Simulation summary

clean TiN(100) surface, bis(ethylcyclopentadienyl)ruthenium adsorbed on a full inhibitor layer of benzaldehyde (bound by benzaldehyde → benzaldehyde*; 2.2 per nm²), less one molecule per cell,, in-plane cell area 1.78 nm²
functional: optB88-vdW//r2SCAN+rVV10
remark: not checked against measurements
molecular adsorption energy (negative if bound): -1.71 eV

bare ruthenium(0001), tricarbonyl(2,3-dimethylbutadiene)ruthenium adsorbed on a full inhibitor layer of butanethiol (bound by BuSH → C4H9S* + ½ H2; 5.7 per nm²), less one molecule per cell,, in-plane cell area 1.57 nm²
functional: optB88-vdW//r2SCAN+rVV10
remark: not checked against measurements
molecular adsorption energy (negative if bound): -0.81 eV

amorphous SiO₂ surface bearing 4.1 OH groups per nm², HfCl4 adsorbed on a full inhibitor layer of (tert-butyl)(dimethylamino)dimethylsilane (bound by SiMe2(tBu)(NMe2) + H* → SiC6H15* + C2H7N; 2.1 per nm²), less one molecule per cell,, in-plane cell area 1.45 nm²
functional: HSE06-D3(BJ)//r2SCAN+rVV10
remark: not checked against measurements; one patch of a glass that a learned potential made; the slab has a lower form
molecular adsorption energy (negative if bound): -1.26 eV

bare tungsten(110), trichloro(cyclopentadienyl)hafnium adsorbed on a full inhibitor layer of butanethiol (bound by BuSH → C4H9S* + ½ H2; 6.1 per nm²), less one molecule per cell,, in-plane cell area 1.48 nm²
functional: r2SCAN+rVV10
remark: not checked against measurements; the reference layer relaxed to a lower form
molecular adsorption energy (negative if bound): -0.55 eV

bare Cu(111), bis(hexafluoroacetylacetonato)copper adsorbed on a full inhibitor layer of aniline (bound by aniline → C6H6N* + ½ H2; 5.4 per nm²), less one molecule per cell,, 1.48 nm² cell
functional: rev-vdW-DF2//r2SCAN+rVV10
remark: not checked against measurements; crowded by its periodic images
molecular adsorption energy (negative if bound): -0.94 eV

amorphous HfO₂ surface bearing 6.7 OH groups per nm², (cyclopentadienyl)trimethoxohafnium adsorbed on a full inhibitor layer of aniline (bound by aniline + OH* → C6H6N* + H2O; 4.2 per nm²), in-plane cell area 1.19 nm²
functional: ωB97M-V//r2SCAN+rVV10
remark: not checked against measurements; one patch of a glass that a learned potential made
molecular adsorption energy (negative if bound): -0.82 eV

uncovered cubic TaN(100) in a distorted form, pentakis(dimethylamido)tantalum adsorbed, in-plane cell area 1.54 nm²
functional: optB88-vdW//r2SCAN+rVV10
remark: not checked against measurements; its electronic state is in doubt; the adsorbed molecule has a nearly broken bond; the ideal slab's distortion is peculiar to this cell
molecular adsorption energy (negative if bound): -2.47 eV

amorphous Al₂O₃ surface bearing 7.2 OH groups per nm², Mo(CO)6 adsorbed on a full inhibitor layer of octylphosphonic acid (bound by OctPO3H2 → OctPO3H2*; 4.5 per nm²), less one molecule per cell,, in-plane cell area 1.11 nm²
functional: HSE06-D3(BJ)//r2SCAN+rVV10
remark: not checked against measurements; one patch of a glass that a learned potential made; the reference layer relaxed to a lower form; the slab has a lower form
molecular adsorption energy (negative if bound): -0.62 eV

bare NiAl(110), methoxo(methyl)bis(methylcyclopentadienyl)hafnium adsorbed, 0.92 nm² cell
functional: RPBE//r2SCAN+rVV10
remark: not checked against measurements
molecular adsorption energy (negative if bound): 0.59 eV